Calculated properties

## (100) TmVO4 surface (I41/amd, #141), O-terminated, with TmVO2 beneath, from the bulk band edges
r2SCAN meta-GGA results
remark: 4f levels left out
E_vac − E_CBM: 4.74 eV

## (010) Ba2BiAlS5 surface (Cmc21, #36), S-terminated, with Bi beneath, from the bulk band edges
r2SCAN+rVV10 results
E_vac − E_CBM: 3.25 eV

## (001) chalcopyrite MgSnSb2 surface, terminated by half a layer of Sb, with MgSn beneath, from the bulk band edges
HSE06 hybrid DFT results
E_vac − E_CBM: 4.04 eV

## (110) MgHgCd2Se4 surface (I-42m, #121), Cd2Se2-terminated, with MgHgSe2 beneath, from the bulk band edges
HSE06 hybrid DFT results
E_vac − E_CBM: 4.72 eV

## CaCrTeO6 (P-31c), (0001) surface, ending in half a plane of Ca over 3 O, from the bulk band edges
r2SCAN meta-GGA results
E_vac − E_CBM: 3.72 eV

## (010) PbSn3Te4 surface (Cmmm, #65), Sn2Te2-terminated, with PbSnTe2 beneath, from the bulk band edges
r2SCAN+rVV10 results
E_vac − E_CBM: 3.87 eV

## (001) Rb2AgAsS4 surface (P-1, #2), Ag-terminated, with 2 S beneath, from the bulk band edges
HSE06 hybrid DFT results
E_vac − E_CBM: 2.45 eV

## (001) K2NdP2S7 surface (P21/c, #14), KS-terminated, with P beneath, from the bulk band edges
r2SCAN+rVV10 results
remark: 4f levels left out
E_vac − E_CBM: 3.10 eV

## (100) Bi6MgNb3O18 surface (P1, #1), O-terminated, with O, Bi and MgO2 beneath, from the bulk band edges
r2SCAN meta-GGA results
E_vac − E_CBM: 6.12 eV

## (110) TiSn2O6 surface (P42/mnm, #136), terminated by 3 O, with Ti2Sn4O6 beneath, from the bulk band edges
r2SCAN meta-GGA results
E_vac − E_CBM: 5.64 eV

## (10-14) RbYS2 surface (R-3m, #166), S-terminated, with RbY beneath, from the bulk band edges
HSE06 hybrid DFT results
E_vac − E_CBM: 2.00 eV

## (001) Lu2Cu2O5 surface (Pna21, #33), terminated by half a layer of O, with Cu beneath, from the bulk band edges
r2SCAN meta-GGA results
E_vac − E_CBM: 4.51 eV

## (010) wurtzite-derived ZnSiN2 surface, N-terminated, with ZnSi beneath, from the bulk band edges
HSE06 hybrid DFT results
E_vac − E_CBM: 2.24 eV

## (10-10) BaZnMnF6 surface (P312, #149), terminated by 2 F, with Mn beneath, from the bulk band edges
HSE06 hybrid DFT results
E_vac − E_CBM: 1.85 eV

## (001) CaSi(PO4)2 surface (C2/m, #12), terminated by half a layer of Ca, with O beneath, from the bulk band edges
HSE06 hybrid DFT results
E_vac − E_CBM: -1.67 eV

## (111) ReO3-type FeF3 surface (Pm-3m, #221), terminated by half a layer of F, with Fe beneath, from the bulk band edges
HSE06 hybrid DFT results
E_vac − E_CBM: 6.66 eV

## Cu2Al2Te3S (C2), (11-1) surface, ending in Al over Te, from the bulk band edges
r2SCAN+rVV10 results
E_vac − E_CBM: 3.61 eV

## Ba3CaSn2 (Ibam), (010) surface, ending in Ba over Sn, from the bulk band edges
r2SCAN meta-GGA results
E_vac − E_CBM: 1.68 eV

## (10-1) As5Te7I surface (Cm, #8), Te-terminated, with Te and Te beneath, from the bulk band edges
r2SCAN+rVV10 results
E_vac − E_CBM: 4.52 eV

## Ni2GeO4 (Fd-3m), (100) surface, ending in half a plane of Ni2O4 over Ge, from the bulk band edges
HSE06 hybrid DFT results
E_vac − E_CBM: 4.34 eV

## (100) RhSi3P3 surface (P21, #4), Si2P-terminated, with P beneath, from the bulk band edges
HSE06 hybrid DFT results
E_vac − E_CBM: 4.07 eV

## (001) AgNiF3 surface (Cmcm, #63), AgF-terminated, with F beneath, from the bulk band edges
HSE06 hybrid DFT results
E_vac − E_CBM: 3.55 eV

## NaNpO2(CO3) (Pmn21, #31), (010)-oriented surface, NaO2-terminated, with O beneath, from the bulk band edges
r2SCAN meta-GGA results
E_vac − E_CBM: 2.37 eV

## (110) Na2CuAs surface (Cmcm, #63), Na-terminated, with As beneath, from the bulk band edges
r2SCAN meta-GGA results
E_vac − E_CBM: 1.97 eV